Computed values

Calculations on HfC (space group Fm-3m) with r²SCAN yield a mean Bader charge on hafnium of 2.07 e and a mean Bader charge on carbon of -2.07 e.